Computed values

* stibnite antimony trisulfide (Pnma, no. 62), isolated sheet, 1L: rev-vdW-DF2 calculated band gap 1.16 eV [measured: bulk Sb2S3 (Pnma): band gap = 1.7 eV (0 K)]